Simulation summary

Task: estimate the r2SCAN-D4//ωB97X-D3(BJ) result for dissociative electron capture by gaseous TiCl<sub>3</sub>(OCH<sub>2</sub>CF<sub>3</sub>) to give TiCl<sub>2</sub>(OCH<sub>2</sub>CF<sub>3</sub>) + Cl⁻ (remark: not checked against measurements).
Answer: 0 K thermochemical limit for the reaction 0.67 eV

Task: estimate the RPBE//rev-vdW-DF2 result for CH<sub>2</sub>CCH(ads) → CHCCH(ads) + H(ads) on CoSi<sub>2</sub>(110) with mixed Co/Si termination.
Answer: E<sub>TS</sub> − E<sub>IS</sub>, with the adsorbed reactant as initial state 1.21 eV

Q: What does transition-state theory on RPBE//r2SCAN+rVV10 give for the reaction NH3(g) → NH2* + H* (dissociative adsorption) at neighbouring atoms of two dimers in one row (bare Si and bare Si) on clean Si(001)-2×1 (2.36 nm² cell) (remark: r2SCAN+rVV10 missed its lab check on barriers; the path was followed in a higher electronic state)?
A: The log₁₀ of the first-order rate constant for reaction from the adsorbed state, in s⁻¹, at 1000 °C is 9.0.

Task: estimate the unimolecular rate theory on r2SCAN-D4//PBE0-D3(BJ) result for gaseous CH3C(CH2)OH (10 Pa in 100 Pa of N2) (remark: the same calculation in ωB97M-V missed its lab check on main-group rates; faster routes may be missing).
Answer: common logarithm of the upper bound to the total one-step unimolecular thermal decomposition rate in s⁻¹ at 100 °C -29.2, common logarithm of the upper bound to the total one-step unimolecular thermal decomposition rate in s⁻¹ at 200 °C -19.4, common logarithm of the upper bound to the total one-step unimolecular thermal decomposition rate in s⁻¹ at 300 °C -13.1, common logarithm of the upper bound to the total one-step unimolecular thermal decomposition rate in s⁻¹ at 400 °C -8.6 and T at which k<sub>uni</sub>,max = 0.01 s⁻¹ (upper bound, all one-step unimolecular decomposition channels) 635 °C

Task: estimate the ωB97M-V/SMD//B3LYP-D4 result for the fifth intermediate in the aqueous cleavage of the Si-N bond of Si(NH2)3-NHSiH3 (a cluster model of silicon nitride) by HF with H3O⁺ (3 further explicit waters, etchant at 1 mol/L, its parts already together, associative path; at this point: adduct).
Answer: Wiberg index of the scissile Si–N bond to the leaving group 0.43, IAO atomic charge at the Si centre 1.77 e and IAO charge on the leaving N -0.92 e

Q: What does r2SCAN+rVV10 on rescaled rev-vdW-DF2 geometries give for a subsurface F interstitial in Al<sub>3</sub>Sc(111) (Al/Sc termination) (the most weakly bound atom of an adsorbed layer of 4.6 F atoms/nm² (4 per cell), with the others left on the surface, most stable site up to 2.15 Å deep) (remark: the same calculation in rev-vdW-DF2 missed its lab check on pure metals; metastable, as a structure with another adatom moved lies lower)?
A: The relative energy vs. surface F is 1.43 eV.

Task: estimate the a mean-field microkinetic model on rev-vdW-DF2 (worse than guessing on published processes) result for thermal ALD of Mo on Mo(110) from MoO2(acac)2, then O2, then H2 (doses: 10 Pa for 2 s then 100 Pa for 10 s then 100 Pa for 10 s, with 5 s purges, acac: acetylacetonate) (remark: this model missed its lab check; the model has no sink for the precursor's carbon, so any that stays limits growth; saturation is unsure, as dense layers rebuild the surface; no growth of Mo, with solid MoO2 favoured; that may be false, as this functional puts deposition too far uphill).
Answer: net per-cycle Mo growth at 100 °C 0.00 atoms/nm², net per-cycle Mo growth at 200 °C 0.00 atoms/nm², net per-cycle Mo growth at 300 °C 0.00 atoms/nm² and net per-cycle Mo growth at 400 °C 0.00 atoms/nm²

Q: What does HSE06 on r2SCAN geometries give for an extra Ru atom in amorphous LaAlO3 (charge 0, mean over cells' lowest sites) (remark: not checked against measurements; a learned potential made the glass)?
A: The E<sub>sol</sub> vs. isolated Ru atom is -2.01 eV.

Q: What does r2SCAN+rVV10 give for the reaction aniline → NHPh* + H* (by N-H scission, opening one of the surface's Si-N bonds) on amorphous Si<sub>3</sub>N<sub>4</sub> with 4.3 NH<sub>2</sub> and 4.3 NH per 100 Å² of surface (1.16 nm² cell) (remark: not checked against measurements; its edge-sharing tetrahedra may be unusually reactive; one patch of a glass that a learned potential made; the slab has a lower form)?
A: The reaction energy from the separated reactants to the adsorbed products is -0.73 eV.

Q: What does a collision-limit estimate on CCSD(T)//PBE0-D3(BJ) with Lindemann falloff give for the gas-phase reaction WO2Br2 → WOBr2 + O (remark: not checked against measurements; a ground state's spin is unsure)?
A: The log10 of the upper limit to the rate constant in s⁻¹ at 300 °C in 100 Pa of N<sub>2</sub> is -43.9.

Q: What does rev-vdW-DF2//r2SCAN+rVV10 give for the reaction HfCp(NMe2)3 → C11H22HfN3* + H* (by C-H scission; HfCp(NMe2)3 = (cyclopentadienyl)tris(dimethylamido)hafnium) on bare Ru(0001) slab (1.01 nm² cell) (remark: not checked against measurements)?
A: The reaction energy from the separated reactants to the adsorbed products is -3.27 eV.

Task: estimate the CCSD(T)//ωB97X-D3(BJ) result for dissociative electron capture by Mo(CO)(NO) in the gas phase giving Mo(CO) + NO⁻ (remark: not checked against measurements; some of this molecule's thresholds have a large triples correction; a ground state's spin is unsure; spin-contaminated).
Answer: 0 K thermochemical limit for the reaction 3.05 eV

Task: estimate the DFT-HSE06 result for polar orthorhombic (Pca21) HfO2 with La on 12.5% of the cation sites, Ge on 6.25% of the cation sites and compensating vacancies on 3.12% of the O sites (stress-free, one quasi-random Hf26La4Ge2O62 cell) (remark: not checked against measurements; the polar phase is strongly distorted; uncertain, as one strain is very soft).
Answer: bulk modulus (Voigt–Reuss–Hill average) 151 GPa and G<sub>H</sub> 41 GPa

Task: estimate the r2SCAN-D4//PBE0-D3(BJ) result for the gas-phase reaction Sc(OiPr)3 → Sc(OH)(OiPr)2 + propene (remark: not checked against measurements).
Answer: enthalpy of reaction at 298 K 70.9 kJ/mol

Task: estimate the DFT-HSE06 result for antisite Ga on the As sublattice in GaAs (charge -1, spin 1/2, about C3v symmetry, nucleus: As with 4 Ga at 2.45 to 2.46 Å, 4.1 Å from the atom with the most spin, mean of 3 alike).
Answer: ⁷⁵As NQCC 15.5 MHz, electric field gradient asymmetry parameter 0.31, site spin magnetisation (Voronoi-cell integration) 0.046 electrons, PAW-sphere s spin population of the atom 0.002 electrons, integrated p spin density inside the atomic PAW sphere 0.023 electrons and d contribution to the site's PAW-sphere spin magnetisation 0.001 electrons

Task: estimate the DFT-r2SCAN result for an O atom (bonded to 1 In, 1 Ga and 1 Zn at 1.80 to 2.17 Å) in low-density a-InGaZnO<sub>4</sub> model with ρ = 5.53 g·cm⁻³ (defect-free, quenched sample 1) (remark: such values missed their lab check; a learned potential made the glass).
Answer: ¹⁷O quadrupolar coupling constant C_Q 5.53 MHz and quadrupolar asymmetry parameter η<sub>Q</sub> 0.86